Simulation summary

According to HSE06 hybrid DFT, the rhombohedral La2NiCuO6 (11-20) surface [R-3] (t_film = 5.4 Å) has a magnetic moment per atom of 0.10 μB/atom.
At the PBEsol+SOC level, hexagonal Fe2Mo [P63/mmc] (remark: doubtful) shows a magnetic moment per atom of 0.39 μB/atom.
According to GGA-PBEsol, the (001) surface of DySe [Fm-3m] (11.5 Å film) has a magnetic moment per atom of 2.21 μB/atom.
At the HSE06 hybrid DFT level, orthorhombic Cu2MnGeTe4 [Fmm2] shows a magnetic moment per atom of 0.62 μB/atom.